First-principles data

Calculations on the neutral Si vacancy (V_Si) (next to 4 C) in C4GeSi3Sn2 (P3m1) (40-atom supercell, referenced to the pure elements) with DFT-r2SCAN yield a formation energy of 4.42 eV.
Calculations on a neutral Hf interstitial in Hf2SSe2Te (P3m1) (24-atom cell, from the pure elements) with r2SCAN+D3(BJ) yield a formation energy of -0.86 eV.
With DFT (LDA), we obtain for the neutral Te vacancy (V_Te) in ordered CdTe0.75Se0.25 (R3m) (referenced to the elemental phases, 32 atoms per supercell, biaxial ε∥ = -3% in (111)) (remark: doubtful) a formation energy of 1.80 eV.
Calculations on a neutral O interstitial in BaSr2Ti3O9 (P4/mmm) (30-atom cell, from the pure elements) with DFT-PBE yield a formation energy of 4.57 eV.
With PET-OMat-S (machine-learned potential), we obtain for the neutral Al vacancy (V_Al) in ordered In0.5Al0.5Sb (P3m1) (36-atom supercell, referenced to the pure elements) a formation energy of 2.13 eV.
With PET-OMat-S (machine-learned potential), we obtain for a neutral Cu interstitial in wurtzite ZnO (P63mc) (36-atom cell, Zn-rich) a formation energy of 3.25 eV.
With DFT (LDA), we obtain for neutral Te on the Se site (Te_Se) (site 2 of 2) in ordered CdSe0.5Te0.5 (P2) (24-atom supercell, referenced to the pure elements) a formation energy of 0.35 eV.
With DFT-PBE, we obtain for neutral Li in an interstitial position (Li_i) in In2P2Sr (P63/mmc) (30-atom supercell, referenced to the pure elements) a formation energy of 0.12 eV.
With PET-OMAD-S (machine-learned potential), we obtain for a neutral Ni-on-As antisite in nickeline (NiAs) (P63/mmc) (32-atom cell, As-rich) a formation energy of 2.06 eV.
Calculations on neutral Ga on the Al site (Ga_Al) (site 2 of 2) in Al2GaSb3 (P3m1) (24-atom supercell, referenced to the pure elements) with DFT-PBEsol yield a formation energy of 0.00 eV.
Calculations on the neutral N vacancy (V_N) (next to 6 Hf) in CHf2N2Ti (P3m1) (24-atom supercell, referenced to the pure elements) with DFT-PBEsol yield a formation energy of 3.67 eV.
Calculations on the neutral S vacancy (V_S) in Al2CS (R3m) (-2% biaxial strain in the (0001) plane of the ordered structure, 28-atom supercell, referenced to the pure elements) with DFT-PBE yield a formation energy of 2.82 eV.
Calculations on the neutral Te vacancy (V_Te) (site 4 of 5) in AuGaSb2Te5 (P3m1) (36-atom supercell, referenced to the pure elements) with DFT-PBE (remark: doubtful: it includes the strain energy of another functional's geometry) yield a formation energy of 1.17 eV.
With DFT-r2SCAN, we obtain for the neutral Mg vacancy (V_Mg) (site 3 of 4) in ordered Mg0.8Cd0.2Se (Cm) (30-atom supercell, referenced to the pure elements) a formation energy of 5.73 eV.
With DFT (LDA), we obtain for a neutral Zr vacancy in ZrTiO4 (I-4m2) (30-atom cell, from the pure elements) (remark: doubtful: it includes the strain energy of another functional's geometry) a formation energy of 17.01 eV.
With BLYP, we obtain for a neutral N vacancy (site 2 of 4) in Ge3N4 (P31c) (28-atom cell, Ge-rich) (remark: doubtful: it includes the strain energy of another functional's geometry) a formation energy of 2.39 eV.